First-principles data

| Formula | Symmetry | System | Theory | Remark | Result |
|---|---|---|---|---|---|
| intermetallic Hf₅TaFe₄(110) slab | P4/mmm | 6.6 Å film | DFT (r2SCAN) | doubtful | work function Φ 4.48 eV |
| NbVS₄ (niobium vanadium sulfide) | C2/m | - | r2SCAN+D3(BJ) | - | formation energy -1.20 eV atom⁻¹ |
| intermetallic MgPdAu₆ | Fmmm | - | hybrid DFT (HSE06) | - | calculated E_gap 0.00 eV |
| CePdP (cerium palladium phosphide) | P6₃/mmc | (112̄0) slab, 6.2 Å film | DFT-PBEsol | - | magnetic moment per atom 0.26 Bohr magnetons per atom |